Calculated properties

crystal, space group, functional, result
LaRhAl2, Cmcm, DFT-r2SCAN, ρ 5.94 g/cm³; atomisation energy per atom 4.98 eV per atom; electronic density of states at the Fermi level N(E_F) 0.508 per eV per atom
monoclinic Al3FO4, "Cc, monoclinic", r2SCAN+rVV10, bulk modulus K 208 GPa